First-principles data

Task: estimate the r²SCAN + Boltzmann transport with a constant mean free path result for hexagonal Y5Si3H (space group P6_3/mcm, no. 193) (cell and coordinates from the r²SCAN meta-GGA) (remark: this method missed its lab check; a lower, magnetic state may exist; the mean Hall coefficient's sign depends on the scattering that is assumed; the bands' parts of the mean Hall coefficient nearly cancel, so unequal scattering could change even its sign; so anisotropic that a polycrystal's value can lie far from the mean).
Answer: initial slope dρ_H/dB of the ordinary Hall resistivity for B ∥ a at 295 K (negative if electron-like) -9.28 ×10⁻¹⁰ m³/C, low-field ordinary Hall coeff. (295 K, B ∥ c, n-type negative) 28.5 ×10⁻¹⁰ m³/C and directionally averaged low-field Hall coefficient R_0 at T = 295 K 3.30 ×10⁻¹⁰ m³/C

Q: What does r²SCAN+rVV10 give for a freestanding (001)-oriented ZrO2 thin film 6 cation layers thick, cut from the ferroelectric orthorhombic Pca2_1 phase (polar direction [001], 1×2 periodicity, 2 each of OH⁻/H⁺ adsorbed on the positive/negative surface, 2 Zr-site Al and 1 V_O, all per 53 Å² cell, dopants in the film's center) (remark: not checked against measurements; the doped film is only metastable; sensitive to the arrangement of H; its sign can depend on which middle layer the dopants took)?
A: The doping-induced change in the vacuum level difference (positive polar surface minus negative polar surface) is 0.27 eV.

Task: estimate the optB88-vdW//rev-vdW-DF2 result for the reaction Ti(HI)(NH)* → Ti(NH)* + HI* on N/Ti-terminated TiN(100) (remark: this method puts whole depositions too far uphill).
Answer: reaction energy with each species adsorbed separately 0.52 eV

Q: What does r²SCAN-D4//ωB97X-D3(BJ) give for the removal of NH3 from gaseous Ni(CO)2(NH3) to leave Ni(CO)2 (remark: not checked against measurements)?
A: The ΔE_diss(0 K) is 1.11 eV.

Q: What does harmonic transition-state theory on optB88-vdW//rev-vdW-DF2 give for the H-elimination step cyclo[C(CHCH3)CHCHCHCH]* → cyclo[C(CHCH2)CHCHCHCH]* + H* on an Mo(110) slab (remark: the same calculation in rev-vdW-DF2 missed its lab check on barriers)?
A: The base-10 logarithm of the forward reaction rate constant in s⁻¹ at 200 °C is 9.8, the base-10 logarithm of the forward reaction rate constant in s⁻¹ at 300 °C is 10.3, the base-10 logarithm of the forward reaction rate constant in s⁻¹ at 400 °C is 10.7, the log10 of the reverse rate constant in s⁻¹ at 300 °C, per site at unit coverages is 3.5 and the log10 of the reaction probability per gas-surface collision at 300 °C is 0.0.

Task: estimate the PBE0-D3(BJ)//ωB97X-D3(BJ) result for Cl⁻ production by DEA to gas-phase RuFCl2 with RuFCl as the neutral fragment (remark: not checked against measurements).
Answer: thermochemical threshold at 0 K -1.06 eV

Q: What does r2SCAN meta-GGA give for the 13 non-hydroxyl O atoms (those within 4 Å of the defect) at interstitial H (charge -1; as a hydroxyl; nearest metals In at 2.6 Å, In at 2.6 Å, Ga at 2.7 Å, Ga at 2.8 Å and In at 2.8 Å) in amorphous InGaZnO4 of low density (5.24 g/cm³) (remark: not checked against measurements; a learned potential made the glass; metals trap two of the electrons, and in HSE06 such forms are almost never as stable as charge +1; without the cell's charged background, about 0.2 eV higher per unit of positive charge)?
A: The average initial-state O 1s BE shift vs. the same atoms in the defect-free cell is -0.19 eV.

Q: What does HSE06 on r²SCAN geometries give for GaAs (F-43m) at a substitutional Si doping level of 8.1×10²⁰ cm⁻³ (Ga-site dopant fraction x = 3.7%) (neutral dopants in a periodic supercell, undoped r2SCAN lattice parameters, without SOC) (remark: not checked against measurements)?
A: The ΔE_V on doping (host-core aligned) is -0.065 eV, the unfolded weight at the valence band edge E_v is 98 %, the VBM weight on Si is 0.4 %, the ΔE_CBM (doped minus undoped, host cores aligned) is -0.223 eV, the Bloch spectral weight of the CB edge is 79 % and the Si contribution to the conduction band minimum is 7.8 %.

Q: What does ωB97M-V/SMD//B3LYP-D4 give for the cleavage of the Si–N bond by HF in water for the Si(NH2)3-NHBH2 cluster model of SiBN (extra explicit waters: 3, etchant: 1 M, mechanism: associative) (remark: this method missed its lab check; the change with temperature is unreliable; probably overstates the barrier, as another protonated group would leave first; ωB97M-V's Si-N barriers are far below those from measured etch rates)?
A: The Gibbs free energy barrier at 80 °C (largest rise from the reactants or any preceding minimum, including off-path minima) is 95.4 kJ mol⁻¹ and the log10(k_Eyring/s⁻¹) per bond at 80 °C with 1 mol/L etchant is -1.3.

Q: What does PBE0-D3(BJ) give for the gas-phase reaction ZrCp(NMe2)3 → ZrCpH(NMe2)2 + MeN=CH2?
A: The absolute value of the TS imaginary frequency is 138 cm^-1, the r‡(C···H), breaking is 2.201 Å, the r‡(Zr···N), breaking is 2.713 Å and the d(Zr-H) of the forming bond in the transition state is 1.941 Å.

Q: What does scalar-relativistic LDA give for an isolated pair of neutral Se and Re atoms (lowest electronic state found, relative to the separate atoms) (remark: not checked against measurements)?
A: The interaction energy at a separation of 0.35 Å is 8708.6 eV, the interaction energy at a separation of 0.4 Å is 5942.2 eV, the interaction energy at a separation of 0.45 Å is 4187.4 eV, the interaction energy at a separation of 0.5 Å is 3001.2 eV, the interaction energy at a separation of 0.6 Å is 1566.0 eV and the interaction energy at a separation of 0.7 Å is 867.8 eV.

Q: What does r²SCAN on r²SCAN+rVV10 geometries give for an N atom (bonded to 2 C and Si, and to Hf of the surface) of intact adsorbed SiMe3(NMe2) on F/a-HfO2 at 6.7 F atoms nm⁻² (θ = 0.84 nm⁻²) (remark: one small patch, and a learned potential made the glass; the surface is metastable, as it has a lower form)?
A: The initial-state Bader charge of N (no core hole) is -1.48 e, the atoms-in-molecules (AIM) charge on N with the core vacancy present and its charge counted is -1.31 e and the adsorbate Bader electron gain in the core-hole state (overstates charge transfer) is 0.14.